DFT results

- InGaZnO4 with an amorphous structure, Ga atom (neighbours O at 1.79, 1.86 and 1.93 Å; H at 1.63 Å; nearest metal Ga at 3.28 Å; 1.63 Å from the defect) at an O vacancy holding one H (charge 0; as H on metal; the missing O was bonded to 2 Ga and 1 Zn; nearest metals Zn at 1.8 Å, Ga at 1.9 Å, Ga at 1.9 Å, Zn at 3.2 Å and In at 3.3 Å): HSE06 on r²SCAN geometries (remark: a learned potential made the glass; it may ionize in a larger cell; this form is never the stable one in HSE06) site-projected s spin magnetisation (PAW sphere) 0.004 electrons, spin-up minus spin-down p occupancy of the atom's PAW sphere 0.009 electrons, d spin density integrated over the atom's PAW sphere 0.004 electrons